r2SCAN meta-GGA gives Al1 As3 In3 N1 (Cm) a density of states within about 0.2 eV of the Fermi level of 0.064 states/eV per atom.